First-principles data

fluorinated monoclinic HfO2(-111), with 18.3 F per nm², reaction Hf* + 4 F* + CH3OH(g) → Hf vacancy + HfF3(OCH3)(g) + HF(g) at a top Hf atom (originally bonded to 6 F; already out on the surface, 6.3 Å from its lattice site), in a rebuilt form of the surface, 1.31 nm² cell / RPBE//r2SCAN+rVV10 (remark: r2SCAN+rVV10 missed its lab check on which materials etch; the surface has many rebuilt forms, and lower ones may exist; the surface is metastable, as it has a lower form) / overall energy of reaction per atom etched: 1.32 eV
fluorinated β-Ga2O3(010), with 11.6 F per nm², reaction Ga* + 3 F* + 3 NH3(g) → Ga vacancy + Ga(NH2)3(g) + 3 HF(g) at a top Ga atom (originally bonded to 3 F and 2 O), 1.37 nm² cell / r2SCAN+rVV10 (remark: this method missed its lab check on which materials etch; the surface is metastable, as it has a lower form) / overall energy of reaction per atom etched: 6.42 eV
InF3 (bulk) (space group R-3c), etch reaction InF3(s) + en(g) → InF3(en)(g) (en = ethylenediamine) / HSE06-D3(BJ)//r2SCAN+rVV10 (remark: only r2SCAN+rVV10 has a lab check's verdict) / overall energy of reaction per atom etched: 1.19 eV
CaO (bulk) (space group Fm-3m), etch reaction CaO(s) + 2 HCl(g) + 2 pyridine(g) → CaCl2(py)2(g) + H2O(g) (py = pyridine) / r2SCAN+rVV10 / overall energy of reaction per atom etched: -1.45 eV
SrF2 (bulk) (space group Fm-3m), etch reaction SrF2(s) + 2 PEt3(g) → SrF2(PEt3)2(g) / RPBE//r2SCAN+rVV10 (remark: only r2SCAN+rVV10 has a lab check's verdict) / overall energy of reaction per atom etched: 2.48 eV
(11-20) surface of α-AlF3, reaction Al* + 3 F* + 2 SiI4(g) → Al vacancy + AlFI2(g) + 2 SiFI3(g) at a top Al atom (originally bonded to 5 F), 1.39 nm² supercell / r2SCAN+rVV10 (remark: this method missed its lab check on which materials etch) / overall energy of reaction per atom etched: 3.78 eV
SnO2(110) (rutile, fluorinated, F coverage 9.3 nm⁻²), reaction Sn* + 4 F* + 2 Ga(NMe2)3(g) → Sn vacancy + SnF2(NMe2)2(g) + 2 GaF(NMe2)2(g) at a top Sn atom (originally bonded to 5 O and 1 F), 1.29 nm² supercell / rev-vdW-DF2//r2SCAN+rVV10 (remark: r2SCAN+rVV10 missed its lab check on which materials etch; sensitive to the slab's thickness) / overall energy of reaction per atom etched: 4.01 eV
bulk LaCl3 (space group P63/m), etch reaction LaCl3(s) + 2 NH3(g) → LaCl(NH2)2(g) + 2 HCl(g) / rev-vdW-DF2//r2SCAN+rVV10 (remark: only r2SCAN+rVV10 has a lab check's verdict) / overall energy of reaction per atom etched: 5.93 eV
GeO2 (rutile, P4₂/mnm, clean (110) surface), reaction Ge* + 4 HCOOH(g) → Ge vacancy holding 4 H + Ge(HCOO)4(g) at a top Ge atom (originally bonded to 5 O), 1.43 nm² supercell / RPBE//r2SCAN+rVV10 (remark: r2SCAN+rVV10 missed its lab check on which materials etch; sensitive to the slab's thickness) / overall energy of reaction per atom etched: -0.35 eV
amorphous form of HfOF2, reaction Hf* + 4 F* + PMe3(g) → Hf vacancy + HfF4(PMe3)(g) at a top Hf atom (originally bonded to 6 F), 1.39 nm² supercell / rev-vdW-DF2//r2SCAN+rVV10 (remark: not checked against measurements; one site of one small amorphous model) / overall energy of reaction per atom etched: 1.40 eV
amorphous form of ZrF4, reaction Zr* + 4 F* + 2 pyridine(g) → Zr vacancy + ZrF4(py)2(g) (py = pyridine) at a top Zr atom (originally bonded to 6 F), 1.39 nm² supercell / HSE06-D3(BJ)//r2SCAN+rVV10 (remark: not checked against measurements; one site of one small amorphous model) / overall energy of reaction per atom etched: 0.71 eV
MgF2 (bulk) (space group P42/mnm), etch reaction MgF2(s) + 2 Hdmae(g) → Mg(dmae)2(g) + 2 HF(g) (dmae = 2-dimethylaminoethoxide) / ωB97M-V//r2SCAN+rVV10 (remark: only r2SCAN+rVV10 has a lab check's verdict) / overall energy of reaction per atom etched: 4.06 eV
YF3(010) surface with one added formula unit of YF3, reaction Y* + 3 F* + Hhfac(g) → YF2(hfac)(g) + HF(g) at the added Y atom (originally bonded to 6 F), 1.66 nm² supercell / RPBE//r2SCAN+rVV10 (remark: r2SCAN+rVV10 missed its lab check on which materials etch) / overall energy of reaction per atom etched: 1.32 eV
(10-14)-oriented MgCl2 surface, reaction Mg* + 2 Cl* + Hdmae(g) → Mg vacancy + MgCl(dmae)(g) + HCl(g) (dmae = 2-dimethylaminoethoxide) at a top Mg atom (originally bonded to 5 Cl), 1.56 nm² supercell / ωB97M-V//r2SCAN+rVV10 (remark: r2SCAN+rVV10 missed its lab check on which materials etch) / overall energy of reaction per atom etched: 3.38 eV
GaF3(01-12) at its fivefold site, reaction Ga* + 3 F* + 3 HBr(g) → Ga vacancy + GaBr3(g) + 3 HF(g) at a top Ga atom (originally bonded to 5 F), 2.01 nm² cell / RPBE//r2SCAN+rVV10 (remark: r2SCAN+rVV10 missed its lab check on which materials etch) / overall energy of reaction per atom etched: 0.77 eV
TiO2 (rutile, P4₂/mnm, clean (110) surface), reaction Ti* + 4 iPrOH(g) → Ti vacancy holding 4 H + Ti(OiPr)4(g) at a top Ti atom (originally bonded to 5 O), 1.15 nm² supercell / rev-vdW-DF2//r2SCAN+rVV10 (remark: r2SCAN+rVV10 missed its lab check on which materials etch; sensitive to the slab's thickness) / overall energy of reaction per atom etched: -1.03 eV